Calculated properties

Si dangling bond backed by two C and one N near the nitrided SiO<sub>2</sub>/4H-SiC(11-20) interface, 0.6 Å into the 4H-SiC from interface 2, total charge +1, reaction: Si-H + H in a bond of the channel → bare Si + H2 by HISS (remark: one path at one site in one model; the bonds that change differ from those named; the same calculation in HSE06 missed its lab check) => energy of the initial state relative to the neutral dangling bond alone, H2 in the gas and a hole at the valence edge of 4H-SiC -1.80 eV, energy of the transition state relative to the neutral dangling bond alone, H2 in the gas and a hole at the valence edge of 4H-SiC -0.74 eV, energy of the final state relative to the neutral dangling bond alone, H2 in the gas and a hole at the valence edge of 4H-SiC -1.87 eV